Cu2WO5 (C2/m) by optB88-vdW -> magnetization M 0.00 μ_B/atom
MnFe4Pt3Ni4 (Pmmm) by hybrid DFT (HSE06) (remark: doubtful: it relaxed to a cell whose proportions differ from the given one's by over 8%) -> magnetization M 1.85 μ_B/atom
TiCu7 (Fm-3m) by DFT (r2SCAN) -> magnetization M 0.13 μ_B/atom
CaFeSi2O6 (C2/c), spins ferromagnetic by hybrid DFT (HSE06) -> magnetization M 0.40 μ_B/atom
CrMoN2 (P4/mmm) by LDA+SOC -> magnetization M 0.45 μ_B/atom
Zn3GaFeO6 (R3m), at the lattice parameters of Zn3InFeO6 by DFT-PBEsol -> magnetization M 0.25 μ_B/atom
MnBiO4 (I4_1/amd), parallel spins by DFT (r2SCAN) -> magnetization M 0.33 μ_B/atom
Ru5Co3PtNi (P4mm), at the lattice parameters of Fe5Co3PtNi by DFT-PBEsol (remark: doubtful) -> magnetization M 0.33 μ_B/atom
RuSi3O8 (Immm) by DFT (r2SCAN) -> magnetization M 0.17 μ_B/atom
VSn2PtS8 (P2/m) by vdW-DF-cx -> magnetization M 0.09 μ_B/atom
Ca2RuSbO6 (C2/m), at the lattice parameters of Ca2RuBiO6 by DFT-PBEsol -> magnetization M 0.10 μ_B/atom
Ti2CoN2 (I4/mmm) by DFT (r2SCAN) (remark: doubtful) -> magnetization M 0.15 μ_B/atom
Cr2GeN (P6_3/mmc) by r²SCAN+SOC -> magnetization M 1.30 μ_B/atom
ordered Ta0.75Nb0.25Co2Ga (Pm-3m), ferromagnetic (110) sheets with alternating magnetization by MS-B86bl -> magnetization M 0.00 μ_B/atom
europium(III) oxyiodide (P4/nmm) by rVV10 -> magnetization M 2.00 μ_B/atom
TiNi7 (P-6m2) by r²SCAN+rVV10 -> magnetization M 0.29 μ_B/atom